Calculated properties

According to rev-vdW-DF2//r2SCAN+rVV10, the ligand transfer F* + AlCl(CH3)2 → CH3* + AlFCl(CH3), which hands CH3 to a top Ga atom (originally bonded to 3 N and 3 F) on GaN(0001) with 0.75 ML F (relative to top-layer Ga) (in-plane supercell area: 1.40 nm2) (remark: r2SCAN+rVV10 missed its lab check on barriers; a barrierless path may exist; a bond has opened before the start, over an unknown barrier; the polar slab has an unscreened field) has an apparent activation barrier relative to the separated reactants of -2.49 eV and a reverse reaction barrier with the products still adsorbed of 1.44 eV.
At the DD-r2SCAN level, Al on Y's site next to Ge on Y's site in cubic Y2O3 (Ia-3) (in its lowest form at each charge) (remark: not checked against measurements) shows a lowest principal value of the force dipole tensor at defect charge q = +1, Fermi level at the top of the valence band (positive when it dilates the crystal) of -30.5 eV, an intermediate principal value of the force dipole tensor (elastic dipole, positive for dilation of the crystal) in the +1 charge state, EF at the valence band top of -25.1 eV and a maximum principal elastic dipole, charge +1, EF − E_VBM = 0 (positive for expansion) of -14.7 eV.